DFT results

According to r2SCAN, SnMgBi2O6 (R3) (300 K) has a cubic anharmonic force as a percentage of the harmonic force at classical thermal displacements of 15, a 4ph percentage of the scattering rate of heat-carrying modes of 11 and a Wigner coherence term as a percentage of total κ_L of 12.